DFT results

Formula, Space group, Functional, Remark, Formation energy per atom [eV/atom]
SrAg6As2, P4/mmm, LDA, doubtful: it includes the strain energy of another functional's geometry, -0.23